Simulation summary

NiAs-type VTe (P63/mmc, #194), transition: Néel | HSE06 fit to orders, Monte Carlo | Néel temperature T_N from a fit to HSE06 energies of magnetic orderings: 558 K